DFT results

Calculations on YSc2Ir (Pnma) with DFT-r2SCAN yield an electric field gradient (EFG) Vzz at iridium nuclei of 29.8 ×10²¹ V/m², a quadrupole asymmetry parameter for iridium of 0.00, an absolute value of eQV_zz/h at the iridium nucleus of 588 MHz and an Ir NQR frequency ν_NQR (highest line) of 294 MHz.
Calculations on WPd6Au (P4/mmm) with DFT-r2SCAN yield an electric field gradient (EFG) Vzz at tungsten nuclei of 0.22 ×10²¹ V/m², an electric field gradient (EFG) Vzz at gold nuclei of 6.22 ×10²¹ V/m², a quadrupole asymmetry parameter for gold of 0.00, an absolute value of eQV_zz/h at the gold nucleus of 82.3 MHz and an Au NQR frequency ν_NQR (highest line) of 41.1 MHz.
When GeTe (R3m) is measured, the bulk modulus is 49.9 GPa. With rVV10, Reuss's bound, as under hydrostatic pressure, we obtain for rhombohedral GeTe an incompressibility of 32 GPa.
With DFT-r2SCAN, we obtain for hexagonal PtRhLa (P-6m2, hexagonal) an electric field gradient (EFG) Vzz at rhodium nuclei of -1.96 ×10²¹ V/m².
Calculations on KMnP (P4/nmm) with r²SCAN + SOC yield a manganese orbital moment m_orb for S ∥ c of 0.007 Bohr magnetons and a μ_orb of Mn (spins ∥ a) of 0.007 Bohr magnetons.
Calculations on hole carriers in rhombohedral Pb₅I₂F₈ (R3m, rhombohedral) with HSE06 + SOC yield a thermoelectric power (TEP) at 900 K with doping of 1e+18 per cubic centimetre of 614 μV/K, a thermoelectric power (TEP) at 900 K with doping of 1e+19 per cubic centimetre of 416 μV/K, a thermoelectric power (TEP) at 900 K with doping of 1e+20 per cubic centimetre of 228 μV/K and a thermoelectric power (TEP) at 900 K with doping of 1e+21 per cubic centimetre of 113 μV/K.
Calculations on 193Ir Mössbauer spectroscopy of orthorhombic IrRu₂LaB₂ (Cmmm, orthorhombic) with DFT-r2SCAN yield an electric quadrupole splitting at the iridium nucleus of -3.09 mm/s, an electric field gradient (EFG) Vzz at iridium nuclei of -20.1 ×10²¹ V/m² and a quadrupole asymmetry parameter for iridium of 0.01.
Calculations on single-layer Bi₂Se₃/CoSi₂ (110) with r²SCAN+rVV10 with HSE06 band edges (remark: the sheet didn't stay whole; this method failed a lab check: a barrier's change between two contacts, against spectra) yield a Schottky barrier Φn of -0.598 eV and a Schottky barrier Φp of 1.37 eV.